Ba1 C2 in No. 12 / HSE06 hybrid DFT / mean distance from the Ba site to its 9 nearest neighbours 3.100 Å